[DFT (PBEsol)] ordered CdSe0.25S0.75 in Cm, no. 8: density = 5.058 g/cm³, mean distance to the nearest neighbour = 2.540 Å, lattice constant a = 15.40 Å, lattice constant b = 4.175 Å, lattice constant c = 7.227 Å, β of the conventional cell = 118.0 °
[DFT (PBEsol)] anti-rutile dititanium nitride, +3.6% (001) biaxial strain, out-of-plane dimension fixed: resistivity at 300 K = 29.7 μΩ cm
[r2SCAN meta-GGA] fcc Ca in Fm-3m: bulk modulus = 18 GPa [lab value: bulk modulus = 17.2 GPa (fcc, 298 K, annealed)]
[PET-OMat-S (machine-learned potential)] CsCl-type MgAu: longitudinal speed of sound in a polycrystal = 3.490 km/s, transverse speed of sound in a polycrystal = 1.786 km/s, elastic Debye temperature = 227.2 K
[r2SCAN meta-GGA] BP in P63/mmc (remark: doubtful: it includes the strain energy of another functional's geometry): energy relative to the zinc blende structure = 1339 meV/atom
[DFT (PBEsol)] L12 trinickel silicide, -2.4% [110] uniaxial strain, lateral dimensions fixed (remark: doubtful): resistivity at 300 K = 32.0 μΩ cm [lab value: unstrained Ni3Si (Pm-3m): resistivity = 93 μΩ cm (293 K)]
[DFT (PBE)] TiSiC2 in P3m1, +1% uniaxial strain along [1-100] (remark: doubtful: the k-points may have missed a band edge, or a crossing of bands): calculated band gap = 1.13 eV
[RPBE] PtCu3 in Pm-3m, +2.4% uniaxial strain along [001]: density of states within about 0.2 eV of the Fermi level = 0.391 states/eV per atom, mean Fermi velocity = 5.767 10⁵ m/s, energy relative to the unstrained cell = 2.097 meV/atom, uniaxial stress, positive in tension = 2.110 GPa
[DFT-LDA] Al3BN2P2 in P-4m2, no. 115, under uniaxial strain of +1.6% in the [001] direction: calculated band gap = 0.00 eV
[DFT (PBEsol)] Ga2AlBN4 in P-42m: lattice constant a = 4.253 Å, lattice constant c = 4.240 Å, density = 5.051 g/cm³, mean distance to the nearest neighbour = 1.741 Å, shortest distance from Al to its first shell of neighbours = 1.886 Å, longest distance from Al to its first shell of neighbours = 1.886 Å
[DFT (PBEsol)] L12 Pt3Sn in Pm-3m, at 4 GPa (remark: doubtful): electron-phonon coupling constant λ = 0.247
[DFT (PBEsol)] ScY2GaN4 in R-3m: mean electron mass = 0.31 electron masses
[PET-OMAD-S (machine-learned potential)] KSnP in P63/mmc, no. 194: lowest optical phonon at the zone centre (negative if imaginary) = -47.42 cm⁻¹
[PBE+SOC] kotulskite (PdTe) in P63/mmc, -2.4% uniaxial strain along [0001]: calculated band gap = 0.00 eV [lab value: unstrained PdTe (NiAs type, P63/mmc): band gap = 0 eV (a metal, no gap)]
[PBEsol on HSE06 bands + SOC] AlBP2 in P3m1, +1.5% uniaxial strain along [1-100]: electron mobility at 300 K (mean over directions) = 661.9 cm²/(V s), electron mobility at 300 K (along the stress) = 728.4 cm²/(V s), electron mobility at 300 K (across the stress, on average) = 628.7 cm²/(V s), hole mobility at 300 K (mean over directions) = 374.2 cm²/(V s), hole mobility at 300 K (along the stress) = 217.0 cm²/(V s), hole mobility at 300 K (across the stress, on average) = 452.9 cm²/(V s)
[PET-OMat-S (machine-learned potential)] Na5LiS3 in Imm2, no. 44: highest zone-centre vibration of the computed cell = 289.2 cm⁻¹, energy of mixing from Li2S and Na2S in the Fm-3m structure = 27.92 meV/atom